Crystal & Space group & Case & Method & Remark & Result \\
\hline
ZnTa2O6 & Pbcn & Sm on Zn's site, in the growth that favours it most & r2SCAN with HSE06 band edges & further charges may be stable & formation energy for E_F in the middle of the band gap -0.20 eV \\
cubic indium germanate & - & antisite indium on the germanium sublattice, in the growth that favours it most & r2SCAN with HSE06 band edges & further charges may be stable & formation energy for E_F in the middle of the band gap 2.81 eV \\
Ba2AlNbO6 & Fm-3m & Nb vacancy & r2SCAN with HSE06 band edges & - & number of unpaired electrons per defect of charge +1 0.00; number of unpaired electrons per defect of charge 0 1; number of unpaired electrons per defect of charge -1 2; number of unpaired electrons per defect of charge -4 1; number of unpaired electrons per defect of charge -5 0.00 \\
β-ZnP2 & P21/c & - & r2SCAN meta-GGA & - & shortest P–P distance 2.19 Å; nearest-neighbour Zn–P distance 2.33 Å \\
zinc blende GeSi & - & interstitial boron & r2SCAN with HSE06 band edges & further charges may be stable & number of unpaired electrons per defect of charge +1 0.00; number of unpaired electrons per defect of charge 0 1 \\
BaTeS3 & Pnma & interstitial S, in the growth that favours it most & r2SCAN+rVV10 with HSE06 band edges & further charges may be stable & formation energy for E_F in the middle of the band gap 0.89 eV \\
rhombohedral Sr₂RhZn & No. 160 & - & r2SCAN+rVV10 & - & layer thickness d (between outermost atomic centres) 3.89 Å; lattice strain on going from bulk to free-standing monolayer 0.9 %; center-to-center distance between adjacent layers in the bulk 7.90 Å; closest interlayer contact distance 4.61 Å \\
HfO2 & Pca21 & vacancy of Hf next to a vacancy of O & HSE06 hybrid DFT & the host may rearrange around v_Hf–v_O(+2); a lower state of v_Hf–v_O(+2) may be missing; v_Hf(0) can rearrange into a lower defect; the host may rearrange around v_Hf(0); v_Hf can rearrange into a lower defect & association energy (Fermi level at the host's own trapped hole's level, energy cost of separating the pair) 1.53 eV \\